DFT results

Task: estimate the HSE06 hybrid DFT result for C_i near the SiO₂/4H-SiC interface on the polar c-plane faces (0.6 Å into the amorphous SiO2 from interface 2, the C face, (000-1), of 4H-SiC against SiO2, bonded to 1 C + 2 O at charge +2, bonded to 1 C + 1 H + 1 O + 1 Si at charge -2, Fermi level at the VBM of 4H-SiC, against graphite) (remark: one site in one model; includes a wider rearrangement of the stack; not checked against measurements).
Answer: E_form(q = +1) 1.91 eV, E_form(q = 0) 1.89 eV and E_form(q = -1) 5.49 eV

Task: estimate the rev-vdW-DF2 result for SiHCl₂_ads on ruthenium (0001) (remark: this method missed its lab check).
Answer: formation energy relative to HCl(g), SiH₄(g) and H₂(g) -4.02 eV

Task: estimate the optB88-vdW//rev-vdW-DF2 result for the adsorption system SiHOC(CH₃)(CHC(CH₃)(O)) on molybdenum (111) (remark: the same calculation in rev-vdW-DF2 missed its lab check).
Answer: formation energy w.r.t. CH₄(g) + H₂O(g) + SiH₄(g) + H₂(g) 0.85 eV

Task: estimate the r2SCAN meta-GGA result for interstitial H in amorphous Ga2O3 (mean over sites, Fermi level at the conduction band minimum, against ½H2) (remark: a learned potential made the glass; not checked against measurements).
Answer: E_form, charge state +1 -0.04 eV, E_form, charge state -1 0.51 eV and formation energy E_f of the -1 charge state (-1 state restricted to the hydride) 0.74 eV